Computed values

Q: What does r²SCAN give for an oxygen divacancy in alpha-SnO (charge +2) (remark: such values missed their lab check, which had only other elements)?
A: The ΔE_B(Sn 3d) relative to the perfect crystal (initial state, mean of 2 atoms 1.7 Å from the defect centre) is 0.24 eV, the ΔE_B(Sn 3d) relative to the perfect crystal (initial state, mean of 2 atoms 3.3 Å from the defect centre) is 0.51 eV and the ΔE_B(Sn 3d) relative to the perfect crystal (initial state, mean of 2 atoms 3.4 Å from the defect centre) is 0.49 eV.